DFT-r2SCAN gives an In atom (bonded to 5 O at 2.04 to 2.23 Å) in a-InGaZnO4 at a low density of 5.53 g/cm³ (defect-free, quenched sample 8) (remark: such values missed their lab check, which had only other elements; a learned potential made the glass; the sign means little, as η is near 1) an indium-115 quadrupolar coupling C_Q of 248 MHz and an electric field gradient asymmetry parameter of 0.94.